Computed values

Within r2SCAN, Sc4C2BiAs (P-6m2) is found to have a real part of the dielectric function at 633 nm of 7.6 and an ε2 at 633 nm of 13.
Within r2SCAN+rVV10, the cesium rubidium beryllium bromide CsRbBeBr4 (P21/m) is found to have an energy spacing of the two uppermost valence bands of 0.00 eV.
Within r2SCAN+rVV10, SiSe (C2) is found to have a 400–700 nm absorption cross section per volume of a sphere in water in the small-particle limit of 3.2 μm²/μm³ and a 700–1350 nm absorption cross section per volume of a sphere in water in the small-particle limit of 1.4 μm²/μm³.
the rubidium lead cerium oxide Rb2PbCeO4 (P2/m) was studied in r2SCAN with spin–orbit coupling, where its magnitude of the valence-band spin splitting equals 0.00 meV, its k-linear spin-splitting coefficient of the valence band equals 0.00 eV Å, its spin-orbit-induced spin splitting in the conduction band equals 0.00 meV and its conduction-band spin-splitting constant α equals 0.00 eV Å.
LaFe2AsN (Cmcm) was studied in r2SCAN, where its elastic stiffness C11 equals 193 GPa, its elastic stiffness C12 equals 96.0 GPa, its elastic stiffness C13 equals 92.8 GPa, its elastic stiffness C22 equals 257 GPa, its elastic stiffness C23 equals 60.8 GPa and its elastic stiffness C33 equals 175 GPa.
intermetallic Mn2Fe3Ga3 (Pmmm) was studied in r2SCAN, where its modulus of rigidity (G) equals 56.9 GPa, its elastic modulus (E) equals 146 GPa, its Poisson's ratio (μ) equals 0.29, its crystal density equals 7.80 g/cm^3, its K equals 114 GPa and its AU equals 3.2.
TiPTe (Immm) was studied in r2SCAN, where its elastic stiffness C11 equals 167 GPa, its elastic stiffness C12 equals 31.8 GPa, its elastic stiffness C13 equals 66.5 GPa, its elastic stiffness C22 equals 105 GPa, its elastic stiffness C23 equals 39.8 GPa and its elastic stiffness C33 equals 154 GPa.
intermetallic YSc2Mg5 (I4/mmm) was studied in r2SCAN, where its modulus of rigidity (G) equals 30.1 GPa, its elastic modulus (E) equals 74.2 GPa, its Poisson's ratio (μ) equals 0.23, its crystal density equals 2.60 g/cm^3, its K equals 46.2 GPa and its AU equals 2.3.
HgCd4O5 (I4/m) was studied in r2SCAN, where its Vzz(Cd) equals 2.53 ×10²¹ V/m² and its electric field gradient asymmetry η at the cadmium nucleus equals 0.88.
the niobium cobalt aluminum antimonide Nb2Co2AlSb (I-42d) was studied in r2SCAN, where its absolute value of eQV_zz/h at the cobalt nucleus equals 32.9 MHz, its highest ν_NQR(Co) equals 6.38 MHz, its Vzz(Al) equals -0.44 ×10²¹ V/m², its electric field gradient asymmetry η at the aluminum nucleus equals 0.00, its absolute value of eQV_zz/h at the aluminum nucleus equals 1.54 MHz and its highest ν_NQR(Al) equals 0.463 MHz.
Within r2SCAN, the scandium manganese cobalt boride Sc2MnCo5B2 (P4/mbm) is found to have a Sc 3d electron count per atom (filled states) of 2.0, an EF-referenced center of mass of the occupied Sc 3d partial DOS of -2.35 eV, a Mn 3d electron count per atom (filled states) of 5.7, an EF-referenced center of mass of the occupied Mn 3d partial DOS of -2.29 eV, a Co 3d electron count per atom (filled states) of 7.9 and an EF-referenced center of mass of the occupied Co 3d partial DOS of -1.98 eV.
Ba3CaAl8 (R3m) was studied in r2SCAN, where its ωp equals 4.42 eV, its root mean square (RMS) electron velocity on the Fermi surface equals 6.12 ×10⁵ m/s, its interconnect figure of merit ρλ equals 16.1 ×10⁻¹⁶ Ω m², its smallest principal plasma frequency equals 4.18 eV, its maximum plasma frequency equals 4.54 eV and its product of resistivity and electron mean free path along the most favourable axis equals 15.2 ×10⁻¹⁶ Ω m².
Within r2SCAN, ScInGa2 (P4/mmm) is found to have an ωp of 6.31 eV, a root mean square (RMS) electron velocity on the Fermi surface of 8.67 ×10⁵ m/s, an interconnect figure of merit ρλ of 11.7 ×10⁻¹⁶ Ω m², a smallest principal plasma frequency of 5.96 eV, a maximum plasma frequency of 6.96 eV and a product of resistivity and electron mean free path along the most favourable axis of 9.76 ×10⁻¹⁶ Ω m².
Rb2AgCrSe4 (Fddd) was studied in r2SCAN+rVV10, where its Vzz(Rb) equals 1.62 ×10²¹ V/m², its electric field gradient asymmetry η at the rubidium nucleus equals 0.20, its absolute value of eQV_zz/h at the rubidium nucleus equals 5.22 MHz, its highest ν_NQR(Rb) equals 2.63 MHz, its Vzz(Ag) equals -5.04 ×10²¹ V/m² and its electric field gradient asymmetry η at the silver nucleus equals 0.04.
Rh2ZnB2 (I4/mmm) was studied in r2SCAN, where its bulk elastic modulus equals 214 GPa.
the bismuth cobalt palladium oxide Bi2CoPd3O8 (P-1) was studied in r2SCAN+U, where its average interband ε₂ between 800 and 2500 nm equals 1.9.
the rubidium iron gold iodide RbFe2AuI8 (C2/m) was studied in r2SCAN+U+rVV10, where its magnetic moment per atom equals 0.0 μB per atom.
ScW2 (Fd-3m) was studied in r2SCAN, where its 400–700 nm absorption cross section per volume of a sphere in water in the small-particle limit equals 12 μm²/μm³ and its 700–1350 nm absorption cross section per volume of a sphere in water in the small-particle limit equals 5.2 μm²/μm³.
Within HSE06, Co3OF5 (P-1) is found to have a size of the largest magnetic moment inside any cobalt atomic sphere of 2.88 μB and a size of the largest magnetic moment inside any oxygen atomic sphere of 0.34 μB.
the potassium sodium neptunium fluoride KNa2NpF6 (R3) was studied in r2SCAN, where its effective mass of conduction electrons within the a–b plane equals 2.4 m₀ and its effective electron mass in the c direction equals 2.2 m₀.
Within r2SCAN, CaZr4S8 (C2/m) is found to have an ε2^inter(3 eV) of 5.1 and an ε2^inter(5 eV) of 4.6.
Ba2Cu(PO4)2 (C2/m) was studied in r2SCAN, where its largest magnetic moment from the spin density integrated over an atomic sphere equals 0.68 μB.
the lanthanum iron bromide La6FeBr10 (P41) was studied in r2SCAN+rVV10, where its average net Bader charge per La atom equals 1.55 e, its average net Bader charge per Fe atom equals -1.85 e and its average net Bader charge per Br atom equals -0.74 e.
Within r2SCAN+rVV10, the strontium tin chloride Sr3SnCl8 (I4/mmm) is found to have an average electron effective mass of 1.10 m₀.